Calculated properties

r²SCAN run on orthorhombic barium disilicide, Au_{Si} defect (site 1 of 3), 1 out of 32 finished: net spin moment of the cell = 1 μB, largest spin moment on one atom = 0.103 μB
PBEsol run on TlCu2InCl6 [R-3], Pb_{In} defect, 1 out of 4 finished: net spin moment of the cell = 1 μB, largest spin moment on one atom = 0.091 μB
PBEsol+D3(BJ) run on BaH5O3Br [P4/nmm], Te_{Br} defect, 1 out of 4 finished: net spin moment of the cell = 1 μB, largest spin moment on one atom = 0.420 μB
AK13 run on ScCu2InO4 [C2/m], Ni_{Cu} defect (site 2 of 3), 1 out of 8 finished: net spin moment of the cell = 0.999 μB, largest spin moment on one atom = 1.018 μB